Computed values

- W3Ni3C in Fd-3m, (111) surface, no spin: r²SCAN surface energy 2.62 J/m2
- ScCoSb in F-43m: r²SCAN shear modulus 61 GPa, Young's modulus 150 GPa
- MgPt2Al2 in P-3m1: HSE volume 16.6 Å³/atom
- AgCd2AlSe4 in I-42m, As on Se's site: the study of a defect (r²SCAN+rVV10, against HSE06's band edges, with one trapped carrier's self-interaction removed) defect's formation energy in mid-gap, under the growth that favours it 1.40 eV
- Ho2ScHfRe6Os2(11-20) surface in P3m1: r²SCAN surface energy 2.62 J/m2
- BeNiAl4O8(100) surface in Cmc2_1: r²SCAN+U surface energy 1.84 J/m2
- TaPt4Zn3 in P4/mmm: RPBE (remark: +3.05 eV on another face) adsorption energy of C by RPBE 1.90 eV
- Ni2GaSi3 in P-4m2: r²SCAN formation energy -0.38 eV/atom